Simulation summary

crystal	symmetry	case	functional	mean distance from B to 3 C neighbours (for the defect's B) [Å]	net spin moment [μB]
4H-SiC	P63mc	Al on Si's site next to B on Si's site, 4H polytype, charge -1, Cs symmetry	r²SCAN	1.644	1